Compound, Space group, System, Functional, "G_layer/G_total (ballistic, layer 1 from the top, Si) [%]", "G_layer/G_total (ballistic, layer 2 from the top, Zr) [%]", "G_layer/G_total (ballistic, layer 3 from the top, Si) [%]", "G_layer/G_total (ballistic, layer 4 from the top, Si) [%]", "G_layer/G_total (ballistic, layer 5 from the top, Zr) [%]", "G_layer/G_total (ballistic, layer 6 from the top, Si) [%]"
zirconium disilicide, No. 63, "isolated 2.48 nm thick (010) slab, 16 atomic layers, both faces Si-terminated and cut 2.14 Å above the next Zr layer, 300 K, current along [001], by projection on atomic spheres", r2SCAN, 15.3, 13.6, 2.1, 1.6, 6.9, 2.4